Computed values

formula  symmetry  system  theory  remark  result
monoclinic HfO2  P21/c  Sr on Hf's site next to Zr on Hf's site, charge -2, atom: Zr with 7 O at 1.94 to 2.29 Å, part of the defect  r2SCAN ΔSCF  such values missed their lab check, which had only other elements  Zr 3d binding energy minus that of zirconium substituting for hafnium in charge state 0 -0.62 eV; initial-state Zr 3d binding-energy shift with respect to the Zr_Hf defect with charge 0 -0.64 eV; core-hole screening contribution to the Zr 3d binding-energy shift with respect to substitutional Zr_Hf with charge 0 0.02 eV
polar orthorhombic (Pca21) Hf0.75Zr0.25O2 with Ba on 6.25% of the cation sites and compensating vacancies on 3.12% of the O sites  -  stress-free, one quasi-random Hf23Zr7Ba2O62 cell, uniform polarization reversal with oxygen crossing the cation planes, through Pbcm  r2SCAN+rVV10  -  average anion displacement relative to the cations 0.644 Å; path-averaged effective charge of an anion -2.05 e
CF₄ adsorbed on the clean β-Si₃N₄(0001) surface  -  coverage 0.67 per nm², intact  r2SCAN+rVV10  the surface is metastable, as it has a lower form; at best metastable, as a reacted form is lower in r2SCAN+rVV10  deformation energy of the substrate 0.06 eV; E(adsorbate in adsorbed geometry) − E(relaxed free adsorbate) 0.21 eV; interaction term of the adsorption energy, with adsorbate and surface in their deformed geometries -0.69 eV; change in nonlocal dispersion energy on adsorption -0.21 eV; zero-point energy change upon adsorption (ΔZPE) 0.02 eV; maximum adsorbate vibrational wavenumber (harmonic approximation) 1346 1/cm
the reaction IrF6* → IrF5* + F* on Si-terminated IrSi(011) (axes b < a < c) precovered with 7.6 CH3 per nm²  -  1.57 nm² cell  harmonic transition-state theory on r2SCAN+rVV10//rev-vdW-DF2  the same calculation in rev-vdW-DF2 missed its lab check on clean surfaces' barriers; the layer rearranges into a higher form than its reference, and a lower one may exist; may be too fast, as any rise to the separated fragments isn't counted  log₁₀ of the forward rate constant k_f (s⁻¹) at 200 °C 11.3; log₁₀ of the forward rate constant k_f (s⁻¹) at 300 °C 11.5; log₁₀ of the forward rate constant k_f (s⁻¹) at 400 °C 11.6
reaction PtF6* → PtF5* + F* on Si-terminated PtSi(011) (axes b < a < c) precovered with 5.1 F per nm²  -  1.58 nm² cell  optB88-vdW//rev-vdW-DF2  the same calculation in rev-vdW-DF2 missed its lab check on clean surfaces' barriers; the barrier may be too high, as the path starts above the reactants' lowest state; the surface itself rearranges; the layer rearranges into a higher form than its reference, and a lower one may exist; a lower path, on which other bonds change too, may exist; any barrier to entering the layer is left out; further bonds break past the saddle  apparent activation barrier, referenced to the gas-phase reactant -3.97 eV
amorphous In-Ga-Zn oxide (In:Ga:Zn = 2:1:2)  -  O atom (neighbours Ga at 1.84 Å (which has 4 O), Zn at 1.99 Å (3 O), In at 2.14 Å (5 O); 2.62 Å from the defect) at an O vacancy with one H 2.3 Å away (charge -1; as H on metal; the missing O was bonded to 2 In and 1 Zn; the metals nearest to the vacant site are In at 1.6 Å, In at 1.8 Å, Zn at 2.3 Å, Zn at 2.8 Å and Zn at 3.3 Å)  LAK ΔSCF on r2SCAN geometries  not checked against measurements; a learned potential made the glass; metals trap two of the electrons, and in HSE06 such forms are almost never as stable as charge +1; without the cell's charged background, about 0.2 eV higher per unit of positive charge  O 1s core-level binding energy shift relative to the O average in the defect-free film -0.14 eV
β-Ga₂O₃  C2/m  oxygen self-interstitial (Oᵢ), net spin 1 μB at charge -1 and 0 μB at charge -2, in a metastable form at charge -2  HSE06 hybrid DFT  one charge is never the lowest (negative U); the host also self-traps holes; such barriers missed their lab check, and real ones can be far lower  Marcus hole-capture barrier, q = -2 0.13 eV
periclase (MgO)  -  nitrogen-nitrogen pair (N(O)–N(O)), charge +4, C2v symmetry, local vibrational mode: the only one, mainly a stretch of N-N  r2SCAN meta-GGA  its lab check passed, but had no case like this  Δω_harm (¹⁴N → ¹⁵N at both defect N sites) -71.3 1/cm
CH₃OH* dissociation to CH₃O* and H* on the Ir(211) surface at a Cp precoverage of 1.6 nm⁻²  -  1.82 nm² cell  rev-vdW-DF2  not checked against measurements  energy of reaction with all species adsorbed separately -0.75 eV
AlSc  Pm3̄m  unsupported 0.68-nm-thick nanosheet with (111) faces, made, 7 atomic layers, both faces Al-terminated, 300 K, current along [10-1]  RPBE on rescaled r2SCAN geometries  not checked against measurements  width-normalized ballistic conductance 3.17 G₀/nm; Sharvin conductance per unit area 0.357 ×10¹⁵ S/m²; Sharvin conductance per unit area relative to the bulk value 0.920; conductivity normalised by its bulk value at the same constant τ 0.623
product complex for the gas-phase abstraction reaction Nb(CH₃O)₅ + NH₂ → Nb(CH₃O)₄(HCHO) + NH₃  -  doublet  PBE0-D3(BJ)//ωB97X-D3(BJ)  not checked against measurements  relative enthalpy ΔH at 298 K (isolated reactants taken as zero) -124.5 kJ/mol
In-Ga-Zn oxide (amorphous, 2:3:1 metal atomic ratio)  -  O atom (bonded to 2 Ga and 1 Zn; 2.48 Å from the defect) at interstitial H (charge -1; as H on metal; nearest metals Ga at 1.7 Å, In at 2.2 Å, Ga at 2.8 Å, Zn at 2.9 Å and In at 3.0 Å)  r2SCAN meta-GGA  not checked against measurements; a learned potential made the glass; usually not the lowest form at this charge; includes a lasting rearrangement of the glass; without the cell's charged background, about 0.2 eV higher per unit of positive charge; with the core hole its sign may differ  initial-state chemical shift of the O 1s binding energy from its mean in the defect-free film -0.07 eV; initial-state ΔBE(O 1s) vs. the same atom without the defect -0.03 eV
bond-switch-generated a-SiO₂ of normal density  -  one HCl molecule  transition-state theory on r2SCAN on r2SCAN+rVV10 geometries  not checked against measurements; the glass is a bond-switching model; may hold only below about 10^5 Pa; uncertain by an order of magnitude or more; a real film may be far more permeable; in some cells the gas only turns or shifts at the saddle, or the top is approximate, as no saddle converged  log10 of the permeability coefficient in mol/(m·s·Pa) at infinite dilution and 25 °C, median over 5 simulation cells -38.5
the gas-phase protolysis TiF4 + HBr → TiBrF3 + HF  -  -  ωB97X-D3(BJ)  -  entropy change of the reaction at 298 K and 1 bar 8.9 J/(mol K); ΣZPE(products) − ΣZPE(reactants) 5.1 kJ/mol
AlLuSi  Cmcm  -  r2SCAN+SOC  not checked against measurements  resistivity–mean free path product for transport along a, constant-λ approximation 12.6 ×10⁻¹⁶ Ω m²; ρλ along the b axis at constant λ 30.4 ×10⁻¹⁶ Ω m²; (ρ₀λ)_c, constant mean free path 20.8 ×10⁻¹⁶ Ω m²; direction-averaged ρ₀λ product (constant mean free path approximation) 18.7 ×10⁻¹⁶ Ω m²
the reaction CH3C(C)NH2* → CH3C(C)NH* + H* on Pt(111)  -  -  harmonic transition-state theory on RPBE//rev-vdW-DF2  -  log₁₀ of the forward rate constant k_f (s⁻¹) at 200 °C 4.5; log₁₀ of the forward rate constant k_f (s⁻¹) at 300 °C 6.1; log₁₀ of the forward rate constant k_f (s⁻¹) at 400 °C 7.2; 300 °C reverse rate constant per site at unit coverages, log10(k/s⁻¹) 11.4